Computed values

ZrZnAl (space group Imma)
functional: r²SCAN
Fermi-level DOS projected onto Zr 4d orbitals (per eV per Zr atom): 0.99
Fermi-level DOS projected onto Zn 3d orbitals (per eV per Zn atom): 0.016
Fermi-level DOS projected onto Al 3p orbitals (per eV per Al atom): 0.20

Rb8Ru3O8 (space group C2/m)
functional: r²SCAN+rVV10
Fermi-level DOS projected onto Ru 4d orbitals (per eV per Ru atom): 2.11
Fermi-level DOS projected onto O 2p orbitals (per eV per O atom): 0.46